Computed values

HSE06 run on rutile SnO2 (P4_2/mnm), Zn_Sn, charge +1, spin 3/2, about Cs symmetry, nucleus: Sn with 6 O at 2.02 to 2.18 Å, 3.7 Å from the atom with the most spin, mean of 2 alike (remark: a lower, rearranged state exists; the isotropic part lacks core polarization) finished: smallest-magnitude principal value of the ¹¹⁹Sn hyperfine tensor = 44.3 MHz, principal ¹¹⁹Sn hyperfine coupling constant of intermediate magnitude = 46.1 MHz, A(¹¹⁹Sn) principal value (largest in magnitude) = 51.2 MHz